1L-In2S3 (α-In2Se3 type), at +1% biaxial strain, in a form that is polar, but stacked as AbBaC, on the polar form's lattice | DFT (LDA) (remark: not checked against measurements) | ΔE_tot w.r.t. the polar polymorph 6.40 meV per 5-atom cell
surface reaction COH(a) → CO(a) + H(a) on the N termination of ε-TaN(10-11) | harmonic transition-state theory on r²SCAN+rVV10//rev-vdW-DF2 (remark: the same calculation in rev-vdW-DF2 missed its lab check on barriers) | log10(k_f/s⁻¹) at 200 °C 7.8 | log10(k_f/s⁻¹) at 300 °C 8.7 | log10(k_f/s⁻¹) at 400 °C 9.3 | log10 of the reverse rate coefficient in s⁻¹ per surface site at 300 °C, for unit coverages of the reacting species -1.7
two-atom system of uncharged I and Tl in free space, lowest-lying state found, measured from the free-atom dissociation limit | scalar-relativistic MP2 (remark: not checked against measurements; lacks spin-orbit coupling, which matters here) | V(r = 1.2 Å) 156.1 eV | V(r = 1.3 Å) 102.3 eV | V(r = 1.4 Å) 67.62 eV | V(r = 1.5 Å) 44.84 eV | V(r = 1.6 Å) 29.58 eV | V(r = 1.8 Å) 12.01 eV
AlN (10-10) surface, otherwise clean, reaction H* + H* → H2(g) (recombinative desorption) at two top atoms that surface each other across a trough (Al-H and N-H), A = 1.23 nm² per surface cell | HSE06-D3(BJ)//r²SCAN+rVV10 (remark: r2SCAN+rVV10 missed its lab check on barriers) | reaction barrier 1.18 eV | activation energy of the reverse reaction starting from the adsorbed products 0.03 eV | overall reaction barrier, maximum energy rise from any state to a subsequent state, including product desorption 1.47 eV
(Ga, La)-codoped w-AlN with Ga on 4.17% and La on 4.17% of cation sites, single-domain, fully relaxed Al44Ga2La2N48 supercell, one special quasi-random structure | DFT-HSE06 (remark: not checked against measurements) | e33 1.50 C/m² | e31 -0.58 C/m² | e15 -0.42 C/m² | thin-film piezoelectric stress constant e31,f (clamped) -1.04 C/m²
(111)-oriented germanium in which every top surface atom carries one H atom, etch step (*Ge)3GeH + H2O(g) + H2O(g) → (*Ge)2GeH(OH) + *GeH + H2O(g) (H2O breaking the Ge-Ge back bond, with a second H2O as the proton's relay), simulation cell of 1.25 nm² | RPBE//r²SCAN+rVV10 (remark: r2SCAN+rVV10 missed its lab check on barriers) | activation energy E_a with respect to the adsorbed reactant state 2.88 eV | energy of the transition state with respect to the infinitely separated reactants 2.91 eV | reverse barrier height measured from the adsorbed product state 1.57 eV | effective barrier (largest energy rise from an earlier to a later state along the pathway, including desorption) 2.91 eV
clean Si(001)-(2×1) apart from the reaction site, reaction C2H5* → H* + C2H4(g) (β-hydride elimination; the group's β H atom goes to a surface Si atom that is two bonds from its site) at the two atoms of one dimer (Si-C2H5 and Si-H), A = 2.36 nm² per surface cell | rev-vdW-DF2//r²SCAN+rVV10 (remark: not checked against measurements; a state with two lone dangling bonds may have a lower, spin-polarized form) | reaction barrier 1.74 eV | activation energy of the reverse reaction starting from the adsorbed products 0.46 eV | overall reaction barrier, maximum energy rise from any state to a subsequent state, including product desorption 1.96 eV
a shorted capacitor of polar (Pca21) Hf0.5Zr0.5O2 (001) between V(110) electrodes, 8 cation planes thick, ordered alloy, bcc V strained to fit the film, abrupt single-domain model, polarization counted from cubic fluorite, at the interface that the polarization points toward | r²SCAN+rVV10 (remark: not checked against measurements; the film reconstructed here) | areal density of Hf(film)–V(electrode) contacts 15.1 per nm² | shortest contact distance between film Hf and electrode V atoms 2.72 Å | average Hf(film)–V(electrode) contact distance 3.23 Å
two-atom system of uncharged Ar and Te in free space, lowest-lying state found, measured from the free-atom dissociation limit | scalar-relativistic LDA (remark: not checked against measurements) | V(r = 2 Å) 2.792 eV | V(r = 2.2 Å) 1.239 eV | V(r = 2.4 Å) 0.694 eV | V(r = 2.6 Å) 0.507 eV | V(r = 2.8 Å) 0.170 eV | V(r = 3 Å) 0.015 eV
OH-terminated SiO2(101) (α-cristobalite, single silanols, 4.9 OH nm⁻²), etch step (*NH)2(*O)SiF + HCl(g) → (*NH)2SiClF + *OH (HCl breaking the Si-O back bond; NH in place of two of the site's O neighbours), simulation cell of 1.63 nm² | HSE06-D3(BJ)//r²SCAN+rVV10 with a ωB97M-V cluster correction (remark: not checked against measurements) | pre-reaction adsorption energy (negative = favorable) -0.48 eV | product energy relative to the separated reactants 0.45 eV
Si_Mo point defect in suspended monolayer MoSi2N4 | DFT-HSE06 | stable charge state at midgap Fermi level -1 e | highest stable charge state 1 e | minimum stable charge state -2 e
Ru substituting for Ni at the Σ3 (112)[1-10] symmetric tilt grain boundary in CsCl-type NiAl, 1.24 solute atoms per nm² | PBEsol + Landauer transport (remark: the same calculation in r2SCAN missed its lab check on pure metals' clean boundaries; may not be converged) | ΔRA relative to the clean boundary 0.097 fΩ m² | specific resistance (resistance × area) 0.378 fΩ m² | mean reflection coefficient for electrons 28.4 % | Landauer conductance divided by cross-sectional area 0.7522 ×10¹⁵ S/m²
gas-phase reaction La(NHMe)3 → La(NHMe)2 + NHMe | a collision-limit estimate on ωB97M(2)//PBE0-D3(BJ) (remark: not checked against measurements) | common logarithm of an upper bound on the high-pressure-limit rate constant in s⁻¹ at 200 °C -19.5 | common logarithm of an upper bound on the high-pressure-limit rate constant in s⁻¹ at 300 °C -12.7 | common logarithm of an upper bound on the high-pressure-limit rate constant in s⁻¹ at 400 °C -7.9
two-atom system of uncharged Be and Ta in free space, lowest-lying state found, measured from the free-atom dissociation limit | scalar-relativistic PBE0 (remark: not checked against measurements) | V(r = 0.15 Å) 8661.3 eV | V(r = 0.2 Å) 4775.2 eV | V(r = 0.25 Å) 2892.9 eV | V(r = 0.3 Å) 1884.3 eV | V(r = 0.35 Å) 1284.1 eV | V(r = 0.4 Å) 898.0 eV
unsupported (001) nanosheet comprising 6 cationic layers of orthorhombic Pca21-HfO2, polar c axis, 1×2 supercell, 1 OH⁻ adsorbed on the positive surface and as many H⁺ on the negative surface per 52 Å² cell | r²SCAN+rVV10 (remark: not checked against measurements) | mean Bader charge of the cations in cation layer 1 from the face the polarization points toward 2.60 e | mean Bader charge of the cations in cation layer 2 from the face the polarization points toward 2.65 e | mean Bader charge of the cations in cation layer 3 from the face the polarization points toward 2.65 e | mean Bader charge of the cations in cation layer 4 from the face the polarization points toward 2.66 e | mean Bader charge of the cations in cation layer 5 from the face the polarization points toward 2.66 e | mean Bader charge of the cations in cation layer 6 from the face the polarization points toward 2.58 e
the reaction CHOH* → COH* + H* on Pt(111) | rev-vdW-DF2 (remark: this method missed its lab check) | activation energy from the adsorbed reactant 0.50 eV
bilayer α-In2Se3 with oppositely polarized layers (tetrahedral sides inward) sliding from AcBbA BcCaB into AcBbA CaAbC registry, 8 GPa pressure applied perpendicular to the layers, first letter is the lowest site, anion sites in capitals | r²SCAN+rVV10 (remark: not checked against measurements; a layer's own planes slip at some shifts, so it may keep its form only by symmetry; the stacking is a saddle in r2SCAN+rVV10 once the layers' own planes may shear) | lattice constant (fixed at the monolayer value) 4.028 Å | change in electrostatic potential difference across the slab (vacuum above minus vacuum below) -3.0 mV | switchable out-of-plane polarization P_2D (half the absolute change in dipole per area) 0.013 pC/m
the gas-phase dissociative ionization e⁻ + GeH2(CO) → GeH(CO)⁺ + H + 2 e⁻ | CCSD(T)//ωB97X-D3(BJ) (remark: not checked against measurements) | thermochemical threshold at 0 K 10.43 eV
free-standing (0001) film of 10 cation layers cut from layered hexagonal (P63/mmc) ZnO, indexed with a = 3.4 Å, b = 3.4 Å, c = 4.4 Å, no adsorbates | r²SCAN on r²SCAN+rVV10 geometries (remark: not checked against measurements) | γ_surf (mean of both faces) 0.54 J/m^2 | energy difference ΔE relative to the bulk P63mc wurtzite polymorph 186.1 meV per cation | energy of the crystal that it was cut from relative to the bulk wurtzite (P63mc) phase 118.4 meV per cation | vacuum-level difference ΔE_vac between the two sides (absolute value) 0.00 eV
amorphous indium gallium zinc oxide with an atomic ratio of In:Ga:Zn = 2:1:2, In atom (with a share of the trapped electrons; neighbours O at 2.08, 2.35, 2.35 and 2.48 Å; nearest metal In at 2.87 Å; 2.06 Å from the defect) at an O vacancy holding one H (charge -1; as H on metal; the missing O was bonded to 3 In; nearest metals In at 2.1 Å, In at 2.1 Å, In at 2.2 Å, Ga at 3.3 Å and In at 3.3 Å) | r²SCAN ΔSCF (remark: not checked against measurements; a learned potential made the glass; metals trap two of the electrons, and in HSE06 such forms are almost never as stable as charge +1; without the cell's charged background, about 0.2 eV higher per unit of positive charge) | In 3d core-level binding energy shift relative to the In average in the defect-free film -0.10 eV
β-Si3N4, Y-for-Si substitution (YSi), charge +1, spin 1, about Cs symmetry, nucleus: Si with 4 N at 1.70 to 1.78 Å, 1.78 Å from the atom with the most spin | PBEsol on HSE06 geometries (remark: the isotropic part lacks core polarization) | isotropic part of the ²⁹Si hyperfine tensor 16.4 MHz | anisotropic ²⁹Si hyperfine constant b (A∥ = a + 2b) -0.73 MHz
RuO2 adsorbed on Ru(0001) with an O precoverage of 9.8 nm⁻², in-plane cell area 1.02 nm² | optB88-vdW//rev-vdW-DF2 (remark: the same calculation in rev-vdW-DF2 missed its lab check on clean surfaces) | adsorbate binding energy (negative = attractive) -3.77 eV | change in adsorption energy relative to the clean surface (positive = weaker binding) 1.19 eV
NbCl5 adsorbed on bare α-Al2O3(0001), coverage 0.73 per nm², reacted: split into NbCl4 (on Al and O) and Cl (on Al), 1 Nb-Cl bond opened | r²SCAN+rVV10 (remark: not checked against measurements; other products may be lower) | reactive adsorption energy relative to the gas-phase molecule (negative = exothermic) -3.52 eV
InGaZnO4 quenched into the amorphous state at 3 K ps⁻¹, Zn atom (bonded to 4 O; 2.79 Å from the defect) at interstitial H (charge +1; as a hydroxyl; nearest metals Zn at 2.4 Å, Zn at 2.5 Å, In at 2.7 Å, Ga at 2.7 Å and Zn at 2.8 Å) | DFT-r2SCAN (remark: not checked against measurements; a learned potential made the glass; includes a lasting rearrangement of the glass; without the cell's charged background, about 0.2 eV higher per unit of positive charge; with the core hole its sign may differ) | initial-state Zn 1s binding energy relative to the average for zinc in the defect-free film -0.11 eV | initial-state zinc 1s core-electron binding energy minus that of the same atom without the defect 0.00 eV
MoSi2 [I4/mmm], isolated 0.59 nm thick (101) slab, atomic layers: 6, termination: Si on Mo (both surfaces), as-cut outer layer spacing: 0.99 Å, adsorbate: O (ordered, top surface), coverage: 7.4 atoms/nm², temperature: 300 K, current direction: [1-1-1] | DFT-r2SCAN (remark: not checked against measurements) | conductance per unit width in the ballistic limit (Fermi energy shifted by -0.2 eV) 3.51 G₀/nm | conductance per unit width in the ballistic limit (Fermi energy shifted by -0.1 eV) 4.45 G₀/nm | conductance per unit width in the ballistic limit (Fermi energy shifted by +0.1 eV) 2.76 G₀/nm | conductance per unit width in the ballistic limit (Fermi energy shifted by +0.2 eV) 2.90 G₀/nm
the aqueous cleavage of the Si-H bond of Si(AsH2)(SiH3)(OH)-H (a cluster model of silicon with arsenic) by F⁻, 3 further explicit waters, etchant at 1 mol/L, associative path | ωB97M-V/SMD//B3LYP-D4 (remark: this method missed its lab check) | electronic energy of the product complex relative to the isolated reactants -86.0 kJ mol⁻¹
reaction Hacac* → acac* + H* on Al/Sc-terminated Al3Sc(111), Hacac: acetylacetone (enol), acac: acetylacetonate | harmonic transition-state theory on optB88-vdW//rev-vdW-DF2 (remark: the same calculation in rev-vdW-DF2 missed its lab check on barriers) | log10(k_f/s⁻¹) at 200 °C 9.0 | log10(k_f/s⁻¹) at 300 °C 9.6 | log10(k_f/s⁻¹) at 400 °C 10.0 | log10 of the reverse rate coefficient in s⁻¹ per surface site at 300 °C, for unit coverages of the reacting species -2.2 | log10 of the reactive sticking probability at 300 °C 0.0
decomposition of surface-bound CH3COH to surface-bound CH2COH and hydrogen adatom on Rh(111) | rev-vdW-DF2 (remark: not checked against measurements) | ΔE_rxn (species adsorbed separately) -0.14 eV
the reaction SiH2OH* → SiHOH* + H* on Mo(321) | harmonic transition-state theory on r²SCAN+rVV10//rev-vdW-DF2 (remark: the same calculation in rev-vdW-DF2 missed its lab check on barriers) | log10(k_f/s⁻¹) at 200 °C 12.9 | log10(k_f/s⁻¹) at 300 °C 12.9 | log10(k_f/s⁻¹) at 400 °C 13.0 | log10 of the reverse rate coefficient in s⁻¹ per surface site at 300 °C, for unit coverages of the reacting species 8.6
amorphous Ga-Zn oxide (Ga:Zn = 5:1), Ga atom (neighbours O at 1.92, 1.94, 1.96, 2.01 and 2.02 Å; nearest metal Ga at 3.00 Å; 3.81 Å from the defect) at an O vacancy (charge +1; the missing O was bonded to 2 Ga and 1 Zn; nearest metals Ga at 1.6 Å, Ga at 1.7 Å, Zn at 2.2 Å, Ga at 2.9 Å and Ga at 3.2 Å) | LAK on r²SCAN geometries (remark: a learned potential made the glass; this form is never the stable one in HSE06) | l = 0 component of the spin population in the atom's PAW augmentation sphere 0.003 electrons | n_p↑ − n_p↓ within the atomic PAW sphere 0.002 electrons | d spin density integrated over the atom's PAW sphere 0.001 electrons
gaseous Pt(CH3C(O)CHC(CH2)O)(acac), acac: acetylacetonate | ωB97M-V//ωB97X-D3(BJ) | ground-state spin multiplicity 2
gas-phase reaction SiH2(NHtBu)2 + NH3 → SiH2(NH2)(NHtBu) + tBuNH2 | CCSD(T)//PBE0-D3(BJ) (remark: not checked against measurements; the barrier from the reactants' complex may be much higher) | enthalpy of activation at 298 K (one step, relative to separated reactants) 113.8 kJ mol⁻¹